With HSE12, we obtain for a v_Sn× center (site 2 of 3) in ordered Sn0.25Si0.75 (P3m1, trigonal) (36 atoms per supercell) a density of states within about 0.4 eV of the Fermi level of 0.154 states/eV per atom. With PBEsol, we obtain for ordered Hf0.5Ti1.5Mn (P4/mmm, tetragonal) a density of states within about 0.4 eV of the Fermi level of 1.239 states/eV per atom. With r2SCAN, we obtain for ScHf4N5 (R-3m, rhombohedral) a density of states within about 0.4 eV of the Fermi level of 0.257 states/eV per atom. Calculations on ZrCoZn (P21/m, monoclinic) with MS-PBEl yield a density of states within about 0.4 eV of the Fermi level of 0.611 states/eV per atom.